Calculated properties

Within PBEsol on HSE06 geometries, the vacancy–Zr complex (VY–ZrY) in C-type yttria (charge -1, spin 1/2, on the Y site with 6 O at a mean 2.28 Å and the Y site with 6 O at a mean 2.28 Å, about C1 symmetry, nucleus: O with 3 Y at 2.15 to 2.20 Å, 3.19 Å from the atom with the most spin) (remark: this charge is never the stable one) is found to have a ¹⁷O hyperfine coupling (A_xx + A_yy + A_zz)/3 of -3.30 MHz, a uniaxial hyperfine constant b of the oxygen-17 nucleus (A∥ = a + 2b) of -10.7 MHz, a quadrupolar coupling constant χ of oxygen-17 of -2.07 MHz and a net spin within the atom's Voronoi cell of 0.075 electrons.

The band of the umbrella of CH3 bonded to Si (3 modes per cell) at the reacting site after the step N-H* + SiMe3(NMe2) → N-SiMe3* + HNMe2 on GaN(101̄0) surface with each top-layer Ga capped by one NH₂ and each top-layer N by one H (1.0 nm² cell) was studied in r²SCAN+rVV10 (remark: the product may have lower forms), where its ω_harm (intensity-weighted mean) equals 1261 cm-1 and its harmonic frequency with H replaced by D equals 1002 cm-1.

Within HSE06 ΔSCF, a Si atom (bonded to 1 H at 1.47 Å, 2 O at 1.63 to 1.64 Å and 1 N at 1.72 Å; bonded to the added H; 1.8 Å into the amorphous SiO2 from the interface at the Si face (0001) of 4H-SiC) at an O vacancy with added H (charge -1; 1.6 Å into the amorphous SiO2 from the interface at the Si face (0001) of 4H-SiC) in a stack of nitrided SiO2 on the polar faces of 4H-SiC (remark: atoms' shifts narrowly missed their lab check; one small model of the interface; a lower structure may be missing; the frozen core made Si's shifts 12% too large in test molecules) is found to have a Si 2p core-level shift (CLS) referenced to the same atom in the defect-free cell of -1.09 eV.

The Y–O complex (YCa–OF) in fluorite calcium fluoride (charge 0, atom: Y with 1 O at 2.09 Å and 7 F at 2.31 to 2.46 Å, part of the defect) was studied in HSE06 ΔSCF on r²SCAN geometries (remark: such values missed their lab check, which had only other elements), where its ΔE_B(Y 3d) relative to Y_Ca (q = +1) equals -1.71 eV.

Within LC-ωPBE-D3(BJ)/SMD//B3LYP-D4 with no outer waters, the complex-formation step [Ga(NO₃)₂(H₂O)₄]⁺ + NO₃⁻ → [Ga(NO₃)₃(H₂O)₃] + H₂O in aqueous medium (ligand, in any protonation state: nitrate) (remark: the same calculation in ωB97M-V/SMD missed its lab check; the method's mean absolute error on like measurements is 10.4 log units) is found to have a log10 of the complex formation constant at 25 °C of 0.8.

Within ωB97X-D3(BJ), the TS of the protolysis Sn(CH₃)₃(NH₂)(g) + NH₃(g) → Sn(CH₃)₂(NH₂)₂(g) + CH₄(g) (singlet path) is found to have a length of the developing hydrogen–carbon bond of 1.57 Å and a H–C Mayer bond order (forming bond) of 0.44.

gaseous Ir(C5Me5)(CO) (name: carbonyl(pentamethylcyclopentadienyl)iridium) was studied in G0W0@ωB97X-D3(BJ)//ωB97X-D3(BJ) (remark: not checked against measurements; a ground state's spin is unsure), where its ionization energy of occupied level 13, counted from the highest, degenerate levels grouped equals 12.1 eV, its ionization energy of occupied level 14, counted from the highest, degenerate levels grouped equals 12.3 eV, its ionization energy of occupied level 15, counted from the highest, degenerate levels grouped equals 13.1 eV, its ionization energy of occupied level 16, counted from the highest, degenerate levels grouped equals 13.6 eV, its ionization energy of occupied level 17, counted from the highest, degenerate levels grouped equals 14.2 eV and its ionization energy of occupied level 18, counted from the highest, degenerate levels grouped equals 14.6 eV.

Mg on B's site next to Si on B's site in BN [F-43m] (charge 0, C1 but nearly Cs symmetry, atom: the defect's Si, with 4 N as neighbours) was studied in RPBE at r²SCAN's lattice, where its highest single-atom vibrational wavenumber with all other atoms frozen equals 722 cm-1.

Within dielectric-dependent r²SCAN hybrid on r²SCAN geometries, Ti on Si's site at the threading edge (a-type) dislocation in silicon carbide [P6₃mc] (4H polytype, Burgers vector 1/3⟨11-20⟩, line along [0001], glide plane (1-100), lowest core structure found, one defect per 10.1 Å of line) (remark: the same calculation in r2SCAN missed its lab check in Si; may not be converged with the cell's size; a better reconstructed core would probably bind less) is found to have a binding energy to the dislocation in charge state 0 (positive = attractive) of 2.56 eV.

The band of the antisymmetric W-F stretch of F bonded to W (the higher in wavenumber of 2 such; one mode per cell) at the reacting site before the step O-WF5* + H2O → O-WF4(OH)* + HF (earlier: WF6 binds at O-H and loses F as HF) on amorphous InGaZnO4 with 6.9 OH per nm² (1.2 nm² cell) was studied in rev-vdW-DF2 (remark: not checked against measurements; one small patch, and a learned potential made the glass; less sure, as it couples to atoms that were held), where its infrared intensity I_⊥ (per cell, field perpendicular to the surface plane) equals 2.7 km/mol.

the MeCpRh(CHD) + N₂O thermal ALD process for Rh on Rh(111) (doses: 10 Pa for 2 s then 100 Pa for 10 s, with 5 s purges, chd: 1,3-cyclohexadiene) was studied in a mean-field microkinetic model on r²SCAN+rVV10//rev-vdW-DF2 (worse than guessing on published processes) (remark: this model missed its lab check; the model has no sink for the precursor's carbon, so any that stays limits growth; no sign that the precursor is stable; the slab's lower magnetic state isn't used), where its T_max of the ALD window (temperature scan from 50 to 400 °C) equals 400 °C.

Vacancy-mediated Li diffusion in titanium monosilicide [Pnma] (on Si's site, paired with a vacancy of Si, axes b < c < a) was studied in optB86b-vdW on r²SCAN geometries (remark: not checked against measurements), where its vacancy–solute binding energy, positive for attraction equals -0.03 eV.

Within DFT (r2SCAN), an additional zinc atom in the amorphous TaB₂ matrix (relaxed from the largest voids, mean over sites) (remark: not checked against measurements; a learned potential made the glass) is found to have a heat of solution relative to bulk Zn of 1.31 eV.

Within PBEsol ΔSCF on r²SCAN+rVV10 geometries, a Cl atom (bonded to In, and to Al of the surface; one of 3 alike) of intact adsorbed InCl3 on clean α-Al₂O₃(0001) slab (coverage 0.73 per nm²) (remark: its lab check passed, but had no case like this) is found to have a Cl 2p3/2 BE (vs. E_vac of the adsorbate-free surface, one-point calibration to experiment) of 205.20 eV.

Hf on Si's site next to interstitial Na in α-quartz SiO2 [P3221] (charge 0, spin 1/2, about C1 symmetry, nucleus: Na with 6 O at 2.12 to 2.47 Å, part of the defect, 3.2 Å from the atom with the most spin) was studied in hybrid DFT (HSE06) (remark: this charge is never the stable one), where its ²³Na NQCC equals -5.47 MHz, its asymmetry parameter η equals 0.72, its net spin within the atom's Voronoi cell equals 0.006 electrons and its atomic s spin population ρ_s (PAW sphere) equals 0.002 electrons.

Within ωB97M-V/SMD//B3LYP-D4, the first intermediate in the aqueous cleavage of the Ta-O bond of TaO(OH)2-OTaO(OH)2 (a cluster model of Ta2O5) by HO2⁻ (keeping its O-O bond) (3 further explicit waters, etchant at 1 mol/L, a path on which the metal first binds the new group; at this point: with the bond whole and a new group other than water on the metal) is found to have a Ta-O Wiberg bond order (bond to the leaving group) of 0.69.

Hf on Al's site next to Ti on Al's site in wurtzite AlN [P63mc] (charge -1, spin 3/2, about C1 symmetry, nucleus: Hf with 4 N at 2.02 to 2.15 Å, part of the defect, 2.75 Å from the atom with the most spin) was studied in r²SCAN on HSE06 geometries (remark: hardly checked against measurements for such a metal; the ground state is unsure; the orbital term is left out, and may be large; the isotropic part lacks core polarization), where its isotropic hyperfine coupling constant of ¹⁷⁷Hf equals 49.9 MHz and its ¹⁷⁷Hf dipolar HFC A_dip (A∥ = A_iso + 2A_dip) equals 9.13 MHz.

Within ωB97M-V//ωB97X-D3(BJ), the gas-phase abstraction TaH3Cp2 + CH3 → TaH2Cp2 + CH4 (remark: this method missed its lab check on activation energies; strong spin-orbit coupling is left out) is found to have an activation enthalpy ΔH‡ at 298 K for the doublet pathway from isolated reactants of 6.5 kJ mol⁻¹.

Within hybrid DFT (HSE06), Hg on Ge's site in rutile GeO2 [P42/mnm] (net spin 0 μB at charge +2 and 1 μB at charge +1) (remark: from an extrapolated curve; such barriers missed their lab check, and real ones can be far lower) is found to have a classical e⁻ capture barrier (CCD curve crossing, q_initial = +2) of 2.24 eV.

the gas-phase conversion of GeH₄ to GeH₃SiCl₃ via silylation by SiHCl₃ with release of H₂ was studied in transition-state theory with Eckart tunneling on ωB97M-V//ωB97X-D3(BJ) (remark: not checked against measurements), where its log₁₀ reaction probability per collision (100 °C, high-pressure limit) equals -42.8, its log₁₀ reaction probability per collision (200 °C, high-pressure limit) equals -34.7, its log₁₀ reaction probability per collision (300 °C, high-pressure limit) equals -29.3 and its log₁₀ reaction probability per collision (400 °C, high-pressure limit) equals -25.5.

zinc segregated at the Cu(111)∥C-terminated 3C-SiC(1̄1̄1̄) coincidence interface (one solute atom per 0.72 nm², matched at 13:9 surface cells, rotated by 13.9°, SiC strained by -1.4% and -1.4%) was studied in DFT (PBEsol) (remark: the same calculation in r2SCAN missed its lab check; an idealized interface, with no sites tried inside the SiC; includes a transfer of charge that parted faces wouldn't have), where its change in ideal work of separation per segregant atom, Rice-Wang thermodynamic model, segregant on the SiC fracture surface (negative if embrittling) equals -0.93 eV.

polar orthorhombic (Pca21) ZrO2 with Tb on 18.8% of the cation sites and compensating vacancies on 4.69% of the O sites (stress-free, one quasi-random Zr26Tb6O61 cell, single domain, axis 1 the long one and 3 along the polarization as counted from fluorite) was studied in DFT (PBEsol) (remark: not checked against measurements; the polar phase is strongly distorted; a more distorted form of the stress-free polar phase is lower), where its e33 piezoelectric coefficient equals -0.18 C/m2, its e31 piezoelectric coefficient equals 0.60 C/m2, its e32 piezoelectric coefficient equals -0.22 C/m2, its e15 piezoelectric coefficient equals 0.22 C/m2 and its e24 piezoelectric coefficient equals 0.82 C/m2.

Within BEEF-vdW on rev-vdW-DF2 geometries, an ordered monolayer of the carboxylic acid C9H18O2 (R-COOH → RCOO* + ½ H2, R = octyl) on W(110) (clean surface) (4.72 molecules per nm², 1 per cell) (remark: not checked against measurements; a carboxylate has bent over, and binds through its carbon too) is found to have an average reaction energy per adsorbate (uncoated surface and gas as reference, negative = favourable) of -2.06 eV.

Within r²SCAN + T-matrix and Boltzmann transport, a substitutional Ir atom (IrGe) in germanium (charge -1, no free-carrier scattering, 1e20 defects/cm³) (remark: this method missed its lab check on dopants that give free carriers; rough, as its electronic state depends on the k-points) is found to have an average rate of phonon scattering by defects at 0.5 THz of 2.1 ns⁻¹, an average rate of phonon scattering by defects at 1 THz of 490 ns⁻¹, an average rate of phonon scattering by defects at 1.5 THz of 41 ns⁻¹, an average rate of phonon scattering by defects at 2 THz of 84 ns⁻¹, an average rate of phonon scattering by defects at 3 THz of 67 ns⁻¹ and an average rate of phonon scattering by defects at 4 THz of 23 ns⁻¹.

Within PBE0-D3(BJ)/SMD//B3LYP-D4 with 12 explicit outer waters, the solution-phase equilibrium C₃H₆O₃ + [Zr(OH)₂(H₂O)₆]²⁺ ⇌ [Zr(C₃H₄O₃)(H₂O)₆]²⁺ + 2 H₂O (solvent: water) (ligand, in any protonation state: L-lactate) (remark: not checked against measurements, and ωB97M-V/SMD's mean absolute error on binding constants is 2.5 log units) is found to have a decadic logarithm of K_eq at 25 °C of 8.9.

Within DFT (LDA), polar orthorhombic (Pca21) HfO2 with Ba on 6.25% of the cation sites and compensating vacancies on 3.12% of the O sites ((111) film at 0% biaxial strain, one quasi-random Hf30Ba2O62 cell, uniform polarization reversal with oxygen crossing the cation planes, through Pbcm) (remark: the same calculation in r2SCAN+rVV10 missed its lab check; real films switch at far lower fields) is found to have an intrinsic coercive field from the maximum slope of the switching path, forward of 20.9 MV/cm and an intrinsic E_c from the steepest slope of the path (backward) of 18.0 MV/cm.

Within B3LYP-D4/C-PCM, the aqueous cleavage of the Ge-O bond of Ge(OH)F2-OSiH3 (a cluster model of SiGe's oxide) by H3PO4 (3 further explicit waters, etchant at 1 mol/L, associative path) (remark: this method missed its lab check) is found to have a Gibbs free energy at 25 °C of the upper point relative to the lower point (points taken from the ωB97M-V barrier) of 40.3 kJ mol⁻¹.

F on O's site next to Ti on Hf's site in monoclinic HfO2 [P21/c] (on the O site with 3 Hf neighbours at a mean 2.08 Å, net spin 0 μB at charge +1 and 1 μB at charge 0, in a metastable form at charge 0) was studied in HISS + one-dimensional multiphonon theory with HSE06 coupling (remark: other routes probably dominate; depends on where the coupling is taken; such values missed their lab check badly, and real capture can be far faster), where its electron capture cross section by direct multiphonon emission at 300 K for the defect in charge state +1 equals 3.1e-19 cm².

an O vacancy with 2 N in place of 2 O beside it near the interface of amorphous Al2O3 on amorphous In3GaZn2O8 (0.4 Å into the amorphous In3GaZn2O8 from interface 1) was studied in HISS (remark: one site in one model; a metastable level in HSE06; involves a charge at which two N have bonded as N2 or its anion; includes a wider rearrangement of the stack; a broken-symmetry spin state; the same calculation in HSE06 missed its lab check), where its (+3/+2) charge transition level above the VBM of amorphous In₃GaZn₂O₈ equals 2.19 eV.

An O atom (bonded to 2 Ga and 1 Zn; 2.77 Å from the defect) at an O vacancy holding one H (charge +1; as H on metal; the missing O was bonded to 3 Ga; nearest metals Ga at 1.8 Å, Ga at 1.9 Å, Ga at 2.5 Å, Zn at 3.4 Å and Zn at 3.6 Å) in amorphous gallium-zinc oxide (1:2 Ga:Zn) was studied in DFT (r2SCAN) (remark: not checked against measurements; a learned potential made the glass; includes a lasting rearrangement of the glass; without the cell's charged background, about 0.2 eV higher per unit of positive charge; with the core hole its sign may differ), where its initial-state chemical shift of the O 1s binding energy from its mean in the defect-free film equals 0.32 eV and its initial-state ΔBE(O 1s) vs. the same atom without the defect equals 0.34 eV.

Within r²SCAN+rVV10//rev-vdW-DF2, Al(Me-amd)(C2H5)2 adsorbed on Al/Cu-terminated η2-CuAl(001) (axes b < c < a) (Me-amd: N,N'-dimethylacetamidinate) (remark: the same calculation in rev-vdW-DF2 missed its lab check on binding energies) is found to have a free energy of adsorption with harmonic vibrational contributions at 200 °C and 10 Pa of -0.21 eV, a free energy of adsorption with harmonic vibrational contributions at 300 °C and 10 Pa of 0.16 eV and a free energy of adsorption with harmonic vibrational contributions at 400 °C and 10 Pa of 0.52 eV.

An O atom (bonded to 4 In; 3.69 Å from the defect) at an O vacancy holding two H (charge 0; as two H on metals; the missing O was bonded to 1 In and 2 Zn; nearest metals Zn at 2.0 Å, In at 2.1 Å, Zn at 2.3 Å, In at 3.4 Å and In at 3.4 Å) in amorphous indium-zinc oxide (2:1 In:Zn) was studied in HSE06 on r²SCAN geometries (remark: such values missed their lab check; a learned potential made the glass), where its oxygen-17 quadrupolar coupling C_Q equals 2.92 MHz.